[DFT-HSE06] HfSiC2 (Pmc2_1), (001) biaxial strain, ε = -2.4%: average volume per atom = 12.4 Å³ per atom
[evGW@r2SCAN] Cs3Li3As2 (R-3m): calculated minimum vertical band gap = 2.806 eV
[DFT-PBEsol] Au6MgAl (Fm-3m): average volume per atom = 16.7 Å³ per atom
[PET-MAD-S 1.6 (machine-learned potential)] Al2AsSb (R3m): min. optical phonon freq. at Γ (imag. as negative) = 61.59 cm^-1, orientation-averaged phonon thermal conductivity at 300 K = 38.27 W/m·K, κL perpendicular to c at 300 K = 40.89 W/m·K, κL along the c axis at 300 K = 33.04 W/m·K, isotropic average of the lattice thermal conductivity tensor at 300 K in the absence of isotopic disorder = 38.95 W/m·K
[DFT-r2SCAN] R-niobium(V) oxide, -3% strain along [001], no Poisson relaxation: energy difference ΔE with respect to the unstrained lattice = 11.22 meV per atom, uniaxial stress (tension positive) = -9.354 GPa
[DFT-PBEsol] beryllium cadmium oxide BeCd3O4 (I-42m): second-order elastic constant C33 = 146.4 GPa, second-order elastic constant C44 = 42.95 GPa, polycrystalline Poisson's ratio ν (Hill average) = 0.383, polycrystalline longitudinal elastic wave velocity vl = 5.108 km s⁻¹, transverse sound velocity vt of the polycrystalline aggregate = 2.228 km s⁻¹, θD from elastic constants = 318.4 K
[DFT-HSE06] palladium thallium chloride PdTl2Cl6 (Fm-3m): second-order elastic constant C44 = 7.35 GPa, polycrystalline Poisson's ratio ν (Hill average) = 0.295, polycrystalline longitudinal elastic wave velocity vl = 2.166 km s⁻¹, transverse sound velocity vt of the polycrystalline aggregate = 1.168 km s⁻¹, θD from elastic constants = 128.3 K
[Tersoff (force field)] GeSi5 (P3m1), (0001) biaxial strain, ε = -1.5%: energy difference ΔE with respect to the unstrained lattice = 6.152 meV per atom, ⟨σ∥⟩ (tension positive) = -3.268 GPa
[DFT-r2SCAN] cubic boron arsenide, uniaxial strain ε = -1% along [001]: D_calc = 5.224 g cm⁻³, average nearest-neighbour interatomic distance = 2.068 Å, smallest first-neighbour distance of boron = 2.068 Å, maximum first-shell bond length around boron = 2.068 Å, ⟨ε⊥⟩ = 0.197 %; vs experiment: unstrained BAs (F-43m): density 5.22 g/cm³
[vdW-DF-cx] Ti2Au intermetallic (I4/mmm): in-plane ρλ product = 18.72 10⁻¹⁶ Ω m², ρ0 × λ (∥ c) = 15.72 10⁻¹⁶ Ω m²
[PBEsol+DMFT] molybdenum vanadium telluride MoVTe4 (P-6m2), uniaxial strain ε = -3% along [1-100]: max. long-lived d moment (PM state) = 0.777 μB, largest instantaneous d-shell moment m_inst = 2.010 μB, quasiparticle mass renormalisation = 1.734
[DFT-r2SCAN] Ti2PtPdGa2 intermetallic (P-6m2), P = 4 GPa: min. optical phonon freq. at Γ (imag. as negative) = 85.45 cm^-1